Computed values

crystal  symmetry  system  functional  result  observed
CuInZr2S6  P-1  (001) surface  r2SCAN  surface formation energy 0.20 J/m²  -
MnPd15AsS15 (001)  P1  -  r2SCAN  surface formation energy 0.88 J/m²  -
CaSc2O4  Pnma  -  r2SCAN  incompressibility 158 GPa  -
Cs3Ta2As4O12Cl  P21/c  -  r2SCAN  volume 20.3 Å³ per atom  -
Mg2Ni2Ta2O9  P3c1  -  r2SCAN+U  volume 10.7 Å³ per atom  -
Lu2HfN3  P-3m1  -  r2SCAN  E_form -2.05 eV atom⁻¹  -
alpha-YSF  P4/nmm  -  r2SCAN  crystal density 4.78 g cm⁻³; energy relative to competing phases -17 meV per atom; energy of cohesion 6.00 eV atom⁻¹  density 4.79 g/cm³ (tetragonal PbFCl type, X-ray density)
AgBi2Te4 (0001)  P-3m1  -  r2SCAN+rVV10  E_vac − EF 5.09 eV  -